At the HSE06 on r2SCAN+rVV10 geometries level, polar orthorhombic HfO2 (S.G. 29, Pca21), 1.56% O site vacancies, uncompensated (polarization flipped uniformly in a stress-free Hf32O63 cell, Pbcm route with oxygen moving to the other side of the cation planes) shows a theoretical band gap (at the transition state) of 3.14 eV. At the r2SCAN level, the polar Pca2₁ phase of ZrO2 with 3.12 cat.% Ba and compensating vacancies on 1.56% of O sites ((111) film, in-plane biaxial strain +2%, a single quasi-random Zr31BaO63 configuration) (remark: not checked against measurements) shows a theoretical band gap (counting any defect levels) of 4.22 eV.